* gurimite (V2Ba3O8), O interstitial, in the growth limit that most favours this defect: r2SCAN with HSE06 band edges formation energy with the Fermi level at midgap 1.93 eV
* baddeleyite-type HfO2, vacancy–Sn complex (V_Hf–Sn_Hf): r2SCAN meta-GGA (remark: the host may rearrange around Sn_Hf–v_Hf(0); the host may rearrange around Sn_Hf–v_Hf(-1); Sn_Hf–v_Hf can rearrange into a lower defect) acceptor ionization energy (0/-1) 0.42 eV